Computed values

According to r2SCAN+rVV10, the reaction N2(g) → N2* (addition to dangling bonds; one N atom bonds to each site) at an atom of a step's edge and the lower terrace's nearest (bare C and bare Si) on bilayer-stepped 4H-SiC(0001), otherwise H-saturated (2.62 nm² cell) has a d(N-C) of the new bond, product of 1.61 Å and a d(N-Si) of the new bond, product of 1.83 Å.